Task: estimate the r2SCAN result for Ge on Si's site in beta-Si3N4 [P63/m] (charge -2, atom: N with 2 Si at 1.69 Å and 1 Ge at 2.01 Å, 1.8 Å from the defect).
Answer: ground-state Bader charge of N -2.15 e and change in N Bader charge relative to the perfect crystal 0.18 e

Task: estimate the r2SCAN on r2SCAN+rVV10 geometries result for an N atom (in C4H12NSi; bonded to 2 C and Si, and to Al of the surface) of reacted SiMe2(NMe2)2 (split into C4H12NSi (on Al and N) and C2H6N (on Al)) on pristine AlN(10-10) (coverage 1.08 per nm²) (remark: other products may be lower).
Answer: Bader charge on N in the ground state -1.55 e, Bader charge of N with the core hole (hole charge included) -1.36 e and core-hole-induced increase in the adsorbate's Bader electron count (overestimates CT) 0.17

Q: What does r2SCAN on r2SCAN+rVV10 geometries give for an N atom (in C6H20Hf2N3O3; bonded to 2 C and Hf; one of 3 alike) of the adsorbed product of the step Hf-O-H* + Hf(NMe2)4 → Hf-O-Hf(NMe2)3* + HNMe2 (earlier: HfCl4 binds at O-H and loses Cl as HCl, then H2O replaces the grafted group's Cl with OH, releasing HCl (three times)) on α-cristobalite SiO2(101) surface with 4.9 single silanol groups per nm² (coverage 0.61 per nm²) (remark: the product may have lower forms)?
A: The Bader charge on N in the ground state is -1.30 e, the Bader charge of N with the core hole (hole charge included) is -1.19 e, the core-hole-induced increase in the adsorbate's Bader electron count (overestimates CT) is 0.08 and the difference between the highest and lowest initial-state N 1s shifts of like atoms is 0.13 eV.

Task: estimate the r2SCAN on r2SCAN+rVV10 geometries result for an N atom (bonded to N and C; accepting an H bond from O) of intact adsorbed benzotriazole on hydroxylated m-HfO2(-111) with terminal and bridging OH coverages of 2.3 and 2.3 nm⁻² (coverage 0.76 per nm²).
Answer: Bader charge on N in the ground state -0.60 e, Bader charge of N with the core hole (hole charge included) -0.74 e and core-hole-induced increase in the adsorbate's Bader electron count (overestimates CT) 0.15